Q: What does B2GP-PLYP-D3(BJ)//ωB97X-D3(BJ) give for the gas-phase dissociative electron attachment e⁻ + ZrCp2Cl → ZrCp2⁻ + Cl (remark: not checked against measurements)?
A: The thermochemical threshold at 0 K is 4.96 eV.

Task: estimate the PBE0-D3(BJ) on r2SCAN+rVV10 geometries result for one H2O molecule in hydrogenated amorphous carbon (a-C:H) with 36% H (modelled as C96H54) (remark: not checked against measurements; the glass is a bond-switching model; for the intact gas, which may also react with the glass).
Answer: median over 5 cells of the minimum solution energy (relative to the free gas, negative if bound) -0.47 eV

Task: estimate the rev-vdW-DF2 with HSE06 band edges result for Hf$_{C}$ in 4H-CSi (substitution at the 2b Wyckoff site, 4-fold coordinated by silicon, mean distance 1.88 Å, chemical potentials set to those of the pure elements) (remark: not converged with the cell's size; not checked against measurements).
Answer: defect formation energy with E$_F$ halfway between the VBM and CBM 8.44 eV and lowest-formation-energy charge state at midgap 2 e

Q: What does r2SCAN+rVV10 give for the reaction C5H13O3Si* + H* → C5H14O3Si at a full inhibitor layer of trimethoxy(propyl)silane (bound by Si(nPr)(OMe)3 + H* → SiC5H13O2* + CH4O; 2.0 per nm²) on amorphous TiO$_2$ with 4.1×10¹⁴ OH/cm² (simulation cell cross-section 1.46 nm²) (remark: this method missed its lab check on layers' densities and losses; one patch of a glass that a learned potential made)?
A: The reaction barrier is 0.82 eV, the reaction energy to the adsorbed products is 0.79 eV, the reaction energy with products at infinite separation is 2.71 eV and the product desorption energy is 1.92 eV.

Q: What does CCSD(T)//ωB97X-D3(BJ) give for the GaCl(PH$_3$) + Cl channel of gas-phase GaCl$_2$(PH$_3$) dissociation (remark: not checked against measurements)?
A: The BDE(0 K) is 2.28 eV.

Task: estimate the DFT-r2SCAN result for one impact of a neutral 25 eV Ar atom on amorphous Si$_3$N$_4$ with NH$_2$ and NH (rearranged configuration) (incident along the normal, aimed at a point 0.1 Å from the middle of the widest gap between the top atoms, on a line that passes 1.87 Å from H 2.1 Å below the top and 0.54 Å from N 3.1 Å below the top, slab at 0 K, at the moment of the greatest force on the projectile) (remark: not checked against measurements; one trajectory, not a mean; a learned potential made the glass).
Answer: PE vs. resting slab + distant projectile 9.30 eV

Q: What does optB88-vdW//rev-vdW-DF2 give for the (1 0 2) facet of PtSi (Pnma) (outer planes as cut: Si/Pt/Si2/Pt at depths of 0.0/0.1/0.4/0.7 Å, axes: 5.7 × 3.6 × 6.0 Å) (remark: not checked against measurements)?
A: The workfunction is 4.97 eV.
When PtSi (Pnma) is measured, the work function is 4.97 eV.

Task: estimate the r2SCAN+rVV10 result for atomic S adsorbed on fluorinated α-Al2O3(0001), with 15.3 bridging F per nm² (areal density of adsorbates: 0.73 nm⁻²).
Answer: net charge of the adsorbed species by Bader partitioning 0.01 e, E$_{vac}$(after adsorption) − E$_{vac}$(before adsorption) 0.02 eV and adsorbate magnetic moment, Hirshfeld spin analysis, magnitude 1.95 μB

Task: estimate the transition-state theory with Eckart tunneling on r2SCAN-D4//ωB97X-D3(BJ) result for the abstraction PtF$_6$(g) + CH$_3$(g) → PtF$_5$(g) + CH$_3$F(g) (remark: not checked against measurements; spin-contaminated; part of the path wasn't followed, so the barrier may be higher; overstated, as the saddle lies below the reactants; the pair may be trapped as a complex; strong spin-orbit coupling is left out).
Answer: common logarithm of the high-pressure limiting rate coefficient in cm³ molecule⁻¹ s⁻¹ at 100 °C -9.9, common logarithm of the high-pressure limiting rate coefficient in cm³ molecule⁻¹ s⁻¹ at 200 °C -9.9, common logarithm of the high-pressure limiting rate coefficient in cm³ molecule⁻¹ s⁻¹ at 300 °C -9.8 and common logarithm of the high-pressure limiting rate coefficient in cm³ molecule⁻¹ s⁻¹ at 400 °C -9.8

Task: estimate the r2SCAN ΔSCF on r2SCAN+rVV10 geometries result for an O atom (in C4H10AlO4; bonded to C and Al; accepting an H bond from O) of the adsorbed product of the step O-AlMe(OiPr)* + O3 → O-AlMe(OCMe2-OOOH)* (earlier: AlMe2(OiPr) monomer binds at O-H and loses Me as CH4) on low-cristobalite SiO$_2$ (101) facet terminated by single silanols at 4.9/nm² (adsorbed at an areal density of 0.61/nm²) (remark: not checked against measurements; the product may have lower forms).
Answer: O 1s core-level shift (CLS) referenced to the O with bonded neighbors C and Al in the free Me2Al(OiPr) molecule 0.23 eV, initial-state part of the O 1s shift (relative to O bonded to C and Al in gaseous AlMe2(OiPr)) 0.85 eV and final-state (screening) part of the O 1s shift (relative to O bonded to C and Al in gaseous AlMe2(OiPr)) -0.62 eV

Task: estimate the PBEsol + Boltzmann transport result for beta1-NiZn (P4/mmm) (remark: the same calculation in r2SCAN missed its lab check).
Answer: phonon-limited electrical resistivity along a at 673 K 11.4 uOhm cm, electrical resistivity due to phonon scattering at 673 K, current along c 5.63 uOhm cm and average electrical resistivity over crystal directions at 673 K, phonon scattering only 8.50 uOhm cm

Q: What does B2GP-PLYP-D3(BJ)//ωB97X-D3(BJ) give for the gas-phase dissociative ionization e⁻ + Hf(MeCp)Me → HfMe + MeCp⁺ + 2 e⁻ (remark: not checked against measurements; a ground state's spin is unsure)?
A: The thermochemical threshold at 0 K is 12.30 eV.